DFT results

formula; space group; method; cell volume per atom [Å3/atom]
intermetallic WAl₂; Cmmm; LDA; 14.7